| compound | symmetry | system | theory | remark | site-projected net spin of p character (PAW sphere) [electrons] |
|---|---|---|---|---|---|
| monoclinic HfO2 | P21/c | Lu on Hf's site next to Zr on Hf's site, charge 0, spin 1/2, about C1 symmetry, nucleus: O with 3 Hf at 2.04 to 2.20 Å, 2.69 Å from the atom with the most spin | HSE | - | 0.057 |
| β-silicon nitride | P6_3/m | Hg_Si, charge -3, spin 1/2, about Cs symmetry, nucleus: N with 2 Si at 1.65 Å and 1 Hg at 2.21 Å, 2.21 Å from the atom with the most spin | HSE | this charge is never the stable one | 0.102 |
| ordered Hf0.5Zr0.5O2 | Pc | Pt_Hf, polar orthorhombic phase, Hf and Zr in alternate (001) planes, charge -3, spin 1/2, about C1 symmetry, nucleus: O with 1 Pt at 2.00 Å, 2 Zr at 2.04 to 2.44 Å and 1 Hf at 2.20 Å, 2.0 Å from the atom with the most spin, mean of 2 alike | HSE | this charge is never the stable one | 0.005 |
| alpha-Al2O3 | R-3c | La on Al's site next to interstitial O, charge +1, spin 1/2, about C1 symmetry, nucleus: O with 3 Al at 1.81 to 1.93 Å and 1 La at 2.16 Å, 2.4 Å from the atom with the most spin | HSE | - | 0.017 |
| HfSiO4 (hafnium silicate) | I4_1/amd | (Si_Hf + F_O) complex, charge 0, spin 1/2, about C1 symmetry, nucleus: O with 1 Si at 1.60 Å and 1 Hf at 2.15 Å, 2.45 Å from the atom with the most spin | HSE | - | 0.039 |
| wurtzite aluminum nitride | P6_3mc | (Ge_Al + C_N) complex, charge +1, spin 1/2, about Cs symmetry, nucleus: N with 4 Al at 1.88 to 1.93 Å, 3.09 Å from the atom with the most spin | HSE | - | 0.044 |
| β-Ga2O3 | C2/m | Be on Ga's site next to In on Ga's site, charge +1, spin 1, on the Ga site with 4 O at a mean 1.84 Å and the Ga site with 6 O at a mean 2.00 Å, about C1 symmetry, nucleus: O with 3 Ga at 1.87 to 2.00 Å, 4.55 Å from the atom with the most spin | HSE | - | 0.202 |
| A-type lanthana | - | (N_O + Al_La) complex, charge 0, spin 1/2, on the O site with 6 La at a mean 2.73 Å, about Cs symmetry, nucleus: O with 1 Al at 1.80 Å and 3 La at 2.55 to 2.66 Å, 3.2 Å from the atom with the most spin, mean of 2 alike | HSE | this charge is never the stable one | 0.014 |